DFT results

With rev-vdW-DF2, we obtain for acetylacetone (Hacac) adsorbed on the Ir(111) surface (Hacac: acetylacetone (enol)) a zero-point energy change on adsorption of 0.02 eV, a net Bader charge on the adsorbate of -0.27 e, a work function change on adsorption (one adsorbate per 1.03 nm²) of -1.32 eV and a highest harmonic wavenumber of the adsorbate of 3374 cm-1.

With rev-vdW-DF2//r2SCAN+rVV10, we obtain for the reaction HfCl4 → HfCl3* + Cl* at a full inhibitor layer of butylphosphonic acid (bound by BuPO3H2 → PC4H10O3* + ½ H2; 5.7 per nm²), less one molecule per cell, on clean (0001) facet of Ru (1.57 nm² surface unit cell) (remark: not checked against measurements; the inhibitors move aside, over an unknown barrier; the reference layer relaxed to a lower form) a reaction energy (from the separated reactants to the adsorbed products) of -1.15 eV.

With PBE0-D3(BJ)/SMD//B3LYP-D4, we obtain for aqueous-phase Si–N bond breaking by HF in silicon nitride modeled by the Si(NH2)2F-NHSiH3 cluster (6 additional explicit water molecules, 1 M etchant, associative mechanism) (remark: this method missed its lab check) a Gibbs energy of the product complex relative to the separated reactants (25 °C) of -91.6 kJ/mol.

With GGA-PBEsol, we obtain for wurtzite AlN with Ca on 12.5% of the cation sites and Hf on 12.5% of the cation sites (stress-free, one quasi-random Al36Ca6Hf6N48 cell) (remark: the same calculation in HSE06 missed its lab check) a theoretical band gap (counting any defect levels) of 1.76 eV.

With ωB97M-V/C-PCM//B3LYP-D4, we obtain for the reaction of OH⁻(aq) with the silicon nitride model cage Si4(NH)6 that breaks the Si–N bond of Si(NH2)-NH at one corner (remaining corners terminated with H) (3 additional explicit water molecules, 1 M etchant, associative mechanism) (remark: this method missed its lab check; the change with temperature is unreliable; ωB97M-V's Si-N barriers are far below those from measured etch rates) a log10 of the Eyring rate per bond in s⁻¹ (80 °C, 1 mol/L of etchant) of 3.2.

Calculations on Rh_3 on single-layer WS2 (lowest-energy flat-lying configuration) with r2SCAN+rVV10 yield a shortest Rh-Rh distance within the cluster of 2.95 Å, a shortest distance to a surface S atom of 2.21 Å, a net Bader charge on the cluster of 0.45 e, a net Hirshfeld spin moment on the cluster of 2.1 μB and an adhesion energy against the free cluster frozen in this shape (positive if bound) of 5.93 eV.

Calculations on the point defect Te_{O} in α-quartz silicon dioxide (M_tot = 2 μ_B at q = +2, M_tot = 1 μ_B at q = +1, metastable state at q = +2) with DD-r2SCAN (remark: the carrier changes its orbital on the way; one vibration describes it poorly; such barriers missed their lab check, and real ones can be far lower) yield a classical capture barrier from the configuration-coordinate curves (hole capture at charge +1) of 0.35 eV and a Marcus capture barrier (hole capture at charge +1) of 0.22 eV.

Calculations on an O vacancy (charge +1; the missing O was bonded to 2 Ga and 1 Zn; nearest metals Ga at 1.8 Å, Zn at 2.0 Å, Ga at 2.7 Å, Ga at 3.2 Å and Ga at 3.7 Å) in a-Ga-Zn-O (cation ratio Ga:Zn = 5:1) with LAK on r2SCAN geometries (remark: not checked against measurements; a learned potential made the glass; this form is never the stable one in HSE06) yield a standard deviation of the whole ESR pattern from In, Ga and H hyperfine splittings of 105.7 mT, a standard deviation of the whole ESR pattern from In, Ga and H hyperfine splittings (without the nucleus that adds most) of 2.5 mT and a participation ratio of the spin (as a share of a cell of about 170 atoms) of 0.031.

Calculations on Cl_i defect in amorphous In-Ga-Zn oxide, cation ratio In:Ga:Zn = 4:2:3 (for E_F at the CB minimum and ½Cl2 as the reservoir, at the position where Cl settles at charge -1 as chloride, with bond distances of 2.39 Å to Zn and of 2.78 and 2.82 Å to In) with r²SCAN (remark: a learned potential made the glass; not checked against measurements; one site in one model) yield a formation energy (charge -1) of -1.46 eV.

With r²SCAN, we obtain for a Ga atom (bonded to 4 O; to 5 O without the defect; 2.24 Å from the defect) at an O vacancy (charge +2; the missing O was bonded to 3 In and 1 Ga; nearest metals In at 2.2 Å, Ga at 2.2 Å, In at 2.4 Å, In at 2.9 Å and Zn at 3.5 Å) in am-InGaZnO4 (remark: such values missed their lab check; a learned potential made the glass) a quadrupole coupling C_Q of ⁷¹Ga of 7.3 MHz and a field-gradient asymmetry η of 0.86.

With HSE06 ΔSCF on r2SCAN+rVV10 geometries, we obtain for a surface Hf atom (bonded to 6 O, and to Cl of the adsorbate; 1.8 Å below the adsorbate-free surface's top heavy atom) beside intact adsorbed AlMe2Cl on OH-terminated m-HfO2(-111) (terminal OH: 2.3 nm⁻², bridging OH: 2.3 nm⁻²) (at a coverage of 0.76/nm²) (remark: its lab check passed, but had no case like this; its calibration, in a metal, may not carry over; less sure for a transition metal in a compound) a core-level Hf 4f7/2 binding energy (from the vacuum level of the adsorbate-free surface, calibrated to one measured line) of 21.44 eV.

With harmonic transition-state theory on RPBE//rev-vdW-DF2, we obtain for the surface reaction SiH4* → SiH3* + H* on the silicon-terminated (111) face of C54-phase TiSi2 at an initial N(CH3)2 coverage of 3.7 per nm² (1.36 nm² surface supercell) (remark: the barrier may be far too high, as the top wasn't joined to the reactant; no saddle, as the path falls straight to the products) a log10 of the backward rate constant in s⁻¹ (300 °C, per site at unit coverages) of 5.3 and a log10 of the reaction probability per collision from the gas (300 °C, if the layer doesn't block it) of -14.7.